DFT results

* underdense amorphous InGaZnO4 of density 4.75 g/cm³, O atom (bonded to 2 In and 2 Zn; 3.17 Å from the defect) at an O vacancy holding one H (charge +1; as H on metal; the missing O was bonded to 1 In, 1 Ga and 1 Zn; nearest metals In at 2.0 Å, Zn at 2.0 Å, Ga at 3.4 Å, In at 3.6 Å and Zn at 4.1 Å): LAK on r²SCAN geometries (remark: such values missed their lab check; a learned potential made the glass) ¹⁷O quadrupolar coupling constant C_Q 1.37 MHz
* α-cristobalite SiO2(101) with single silanols (one OH per surface Si) at 4.9 per nm², reaction O-ZrCl3* + H2O → O-ZrCl2(OH)* + HCl (co-reactant's ligand exchange; following O-H* + ZrCl4 → O-ZrCl3* + HCl; the grafted Zr is bonded to one O and one OH of the surface), surface supercell of 1.63 nm²: transition-state theory on RPBE//r²SCAN+rVV10 (remark: r2SCAN+rVV10 missed its lab check on barriers; the products lie above the transition state) log10 k (s⁻¹) for barrier crossing from the adsorbed state, 400 °C 8.3